When FeAu5 (C2/m, no. 12) is calculated with EAM (force field), the mean atomic volume is 16.0 Å³ per atom.
We ran PBEsol on As replacing Zn (As_{Zn}) in kesterite Cu2ZnSnS4 (1 out of 4) and found that its calculated largest energy gap near the Fermi level is 0.235 eV and its calculated gap between the highest occupied and lowest unoccupied levels is 0.000 eV.